Within PBEsol on rescaled r2SCAN geometries, a free-standing 0.44 nm diameter [2-1-10] nanowire of Ru (P63/mmc) (3 atoms per repeat) (remark: this method missed its lab check on elements' work functions) is found to have a WF of 4.40 eV.

Within rev-vdW-DF2, an adlayer of CN on Si-terminated hexagonal MoSi2(10-11) (1.07 nm² cell) (remark: the surface itself rearranges; may be far too high, as forms that rebuild the surface were set aside) is found to have an electron work function at a surface coverage of 14.1 nm⁻² of 8.22 eV and a mean atoms-in-molecules (Bader) net charge per adsorbate at 14.1 per square nanometre of -1.32 e.

an ethylbenzene adlayer on Mo(321) (1.11 nm² cell, PhEt: ethylbenzene) was studied in rev-vdW-DF2, where its electron work function at a surface coverage of 0.9 nm⁻² equals 3.82 eV, its mean atoms-in-molecules (Bader) net charge per adsorbate at 0.9 per square nanometre equals -1.07 e, its electron work function at a surface coverage of 1.8 nm⁻² equals 3.34 eV, its mean atoms-in-molecules (Bader) net charge per adsorbate at 1.8 per square nanometre equals -1.10 e, its electron work function at a surface coverage of 2.7 nm⁻² equals 3.18 eV and its mean atoms-in-molecules (Bader) net charge per adsorbate at 2.7 per square nanometre equals -0.77 e.

Within DFT (r2SCAN), a free-standing 3.04 nm thick (110) film of NiAl (Pm-3m) (15 atomic layers) (remark: this method missed its lab check on elements' work functions) is found to have a WF of 4.85 eV.

a clean RuAl(110) slab (1.00 nm² surface cell) was studied in rev-vdW-DF2//r2SCAN+rVV10 (remark: r2SCAN+rVV10's magnetism here may be an artefact), where its surface work function equals 4.93 eV.

Within rev-vdW-DF2, Br adatom layer on the (111) face of rhodium (surface cell area 1.01 nm²) is found to have an electron work function at a surface coverage of 8.9 nm⁻² of 5.47 eV, a mean atoms-in-molecules (Bader) net charge per adsorbate at 8.9 per square nanometre of -0.23 e, an electron work function at a surface coverage of 10.9 nm⁻² of 5.29 eV, a mean atoms-in-molecules (Bader) net charge per adsorbate at 10.9 per square nanometre of -0.18 e, an electron work function at a surface coverage of 11.9 nm⁻² of 5.22 eV and a mean atoms-in-molecules (Bader) net charge per adsorbate at 11.9 per square nanometre of -0.17 e.

Within rev-vdW-DF2, F adatom layer on the (0001) face of cobalt (surface cell area 0.85 nm²) is found to have an electron work function at a surface coverage of 15.3 nm⁻² of 7.52 eV, a mean atoms-in-molecules (Bader) net charge per adsorbate at 15.3 per square nanometre of -0.60 e, an electron work function at a surface coverage of 18.8 nm⁻² of 7.52 eV and a mean atoms-in-molecules (Bader) net charge per adsorbate at 18.8 per square nanometre of -0.58 e.

surface-bound AlCl on the (111) facet of copper (surface cell area 0.9 nm²) was studied in rev-vdW-DF2 (remark: at best metastable in rev-vdW-DF2), where its electron work function at a surface coverage of 8.9 nm⁻² equals 4.63 eV and its mean atoms-in-molecules (Bader) net charge per adsorbate at 8.9 per square nanometre equals 0.62 e.

A freestanding 0.44-nm-diameter nanowire oriented along the [111] direction of Ir (Fm-3m, No. 225) (7 atoms in one repeat length) was studied in RPBE on rescaled r2SCAN geometries (remark: this method missed its lab check on elements' work functions; counted from a Fermi level inside its gap), where its WF equals 4.76 eV.

a pseudomorphic Au overlayer on Pt(110) (3 ML coverage) was studied in r2SCAN+rVV10 (remark: the program warned about an electronic state; the slab's magnetism may be an artefact), where its workfunction equals 5.10 eV, its minimum first-layer–substrate Pt distance equals 2.82 Å, its first-layer Bader charge per atom equals 0.03 e, its top-layer spin magnetic moment per atom (Hirshfeld, absolute value) equals 0.00 μB and its surface d-band center vs. EF, top layer equals -3.48 eV.

surface-bound SiF on the (111) facet of platinum (surface cell area 1.29 nm²) was studied in rev-vdW-DF2, where its electron work function at a surface coverage of 0.8 nm⁻² equals 5.95 eV, its mean atoms-in-molecules (Bader) net charge per adsorbate at 0.8 per square nanometre equals 1.35 e, its electron work function at a surface coverage of 2.3 nm⁻² equals 5.92 eV, its mean atoms-in-molecules (Bader) net charge per adsorbate at 2.3 per square nanometre equals 1.35 e, its electron work function at a surface coverage of 4.7 nm⁻² equals 6.14 eV and its mean atoms-in-molecules (Bader) net charge per adsorbate at 4.7 per square nanometre equals 1.31 e.

Within RPBE on rescaled r2SCAN geometries, a freestanding 0.64-nm-thick (001)-oriented thin film of TiSi2 (Fddd, No. 70) (a < b < c setting, 3 atomic planes, ordered F adatoms on the top face, coverage 5.1 nm⁻²) (remark: this method missed its lab check on elements' work functions) is found to have an average work function of the top and bottom surfaces of 4.81 eV.

A free-standing 0.57 nm diameter [001] nanowire of NiSi (Pnma) (12 atoms per repeat, as Ni6Si6) was studied in PBEsol on rescaled r2SCAN geometries (remark: this method missed its lab check on elements' work functions; partly reconstructed from the ideal cut), where its WF equals 4.46 eV.

Within rev-vdW-DF2, the CH-covered N-terminated ε-TaN(10-11) surface (surface cell area 1.12 nm²) is found to have an electron work function at a surface coverage of 0.9 nm⁻² of 4.27 eV, a mean atoms-in-molecules (Bader) net charge per adsorbate at 0.9 per square nanometre of -1.19 e, an electron work function at a surface coverage of 3.6 nm⁻² of 4.28 eV, a mean atoms-in-molecules (Bader) net charge per adsorbate at 3.6 per square nanometre of -1.18 e, an electron work function at a surface coverage of 4.5 nm⁻² of 4.30 eV and a mean atoms-in-molecules (Bader) net charge per adsorbate at 4.5 per square nanometre of -0.96 e.

Within r2SCAN+rVV10, a coherently strained W film on bare ZrN(100) (3 ML coverage) is found to have a workfunction of 4.12 eV, a minimum first-layer–substrate N distance of 2.12 Å, a first-layer Bader charge per atom of -0.02 e, a top-layer spin magnetic moment per atom (Hirshfeld, absolute value) of 0.67 μB and a surface d-band center vs. EF, top layer of 0.04 eV.

an adlayer of atomic Ta on Si-terminated TaSi2(10-12) (1.53 nm² cell) was studied in rev-vdW-DF2 (remark: lies above a mixture of thinner and denser layers in rev-vdW-DF2), where its electron work function at a surface coverage of 2.0 nm⁻² equals 4.20 eV and its mean atoms-in-molecules (Bader) net charge per adsorbate at 2.0 per square nanometre equals 0.65 e.

Within rev-vdW-DF2, an adlayer of NiCp on Ni-terminated δ-Ni2Si(100) (axes b < a < c) (surface cell area 1.57 nm²) is found to have an electron work function at a surface coverage of 5.7 nm⁻² of 4.30 eV and a mean atoms-in-molecules (Bader) net charge per adsorbate at 5.7 per square nanometre of -0.15 e.